Computed values

Au [Fm-3m], cleavage through a sheet of Sn on Au sites in the (111) plane, 3.39 Sn per nm² or 1 per 4 primitive cells of the plane, neutral cell, cut between atomic planes 2.38 Å apart by r2SCAN+rVV10 on r2SCAN geometries (remark: not checked against measurements) => rigid ΔW<sub>sep</sub> per Sn atom (doped minus pure crystal) -0.80 eV, peak cohesive stress in unrelaxed cleavage, approximated by the stress at r2SCAN's peak-stress opening 11.8 GPa, estimated change in peak cohesive stress (σ<sub>max</sub> − σ<sub>max</sub>,pure)/σ<sub>max</sub>,pure at the r2SCAN peak-traction opening -22.2 %
Cu [Fm-3m, no. 225], brittle cleavage along a (111) sheet of Sn solutes occupying Cu lattice sites, Sn coverage 4.52 atoms nm⁻² or 1 per 4 primitive 1×1 cells, no net cell charge, cleavage through a 2.06 Å interlayer gap by PBEsol on rescaled r2SCAN geometries (remark: not checked against measurements) => rigid ΔW<sub>sep</sub> per Sn atom (doped minus pure crystal) -1.15 eV, peak cohesive stress in unrelaxed cleavage, approximated by the stress at r2SCAN's peak-stress opening 18.4 GPa, estimated change in peak cohesive stress (σ<sub>max</sub> − σ<sub>max</sub>,pure)/σ<sub>max</sub>,pure at the r2SCAN peak-traction opening -22.4 %